First-principles data

formula & case & method & remark & E_vac − E_VBM [eV] \\
\hline
Sb4Se3Te3 & atomically thin sheet & DFT (LDA) & - & 5.32 \\
Sb2Se2S & atomically thin sheet & HSE03 & doubtful & 5.86 \\